DFT results

| crystal | space group | case | expt. | method | result |
|---|---|---|---|---|---|
| Au2CsIn2 | #12 | - | - | r²SCAN | shear elastic modulus 11 GPa; Young's modulus of elasticity 29 GPa |
| In3O7V | #63 | - | - | DD-r2SCANH with spin-orbit coupling | calculated band-gap energy 2.9 eV |
| palladium(II) sulfide (PdS) | #131 | (101) surface plane | - | r²SCAN | surface energy σ 0.7 J/m^2 |
| Au4Cs12K3 | #229 | - | - | r2SCAN, for the best-conducting or the mean polarisation | E_pl of the lowest plasmon mode (best-conducting or average polarization) 2.21 eV |
| ZnAl4As4Se | R3m | - | - | HSE | lattice thermal conductivity along the most conductive direction at 300 K from the Boltzmann transport equation with HSE06 27.55 W/(m·K) |
| Mn7Fe | Fm-3m | - | - | r²SCAN | E_form 0.1 eV atom⁻¹ |
| CaFeO6Si2 | #15 | - | static permittivity 9 (hedenbergite) | r2SCAN+U, with HSE06's ε∞ | ε(0) 9 |
| Ru3YZr2 | #164 | - | - | r²SCAN | bulk modulus B_0 166 GPa |
| PtSi2Zr2 | #71 | - | - | the Boltzmann equation for a metal (r2SCAN, scaled by Ziman's formula, with PBEsol's spin-orbit correction) | electron-phonon resistivity at 77 K in the Ziman approximation 3.17 micro-ohm cm |
| Ir2MgSc3 | #123 | - | - | r²SCAN | E_form -0.8 eV atom⁻¹ |
| Cd2O5Te | #15 | - | - | PBE0 | ε(0) 17 |
| BiO4Sc | #13 | - | - | r2SCAN+rVV10 | magnetic moment 0.0 μB per atom |
| BeP2Sn | #122 | - | - | PBEsol, with HSE06's band energies | hole weighted mobility μ_w (mobility × DOS mass^(3/2)) 130 cm2/V·s; μ_h ⊥ c (tetragonal, trigonal or hexagonal) 450 cm2/V·s |
| La3CoZn | C2/m | (100) surface, no spin | - | r²SCAN | surface energy σ 0.7 J/m^2 |
| Ca7SnN6 | Ibam | (001) surface | - | r²SCAN | ionization energy 2.9 eV |
| RbCu2TaS4 | Ama2 | - | - | HSE | magnetic moment 0.0 μB per atom |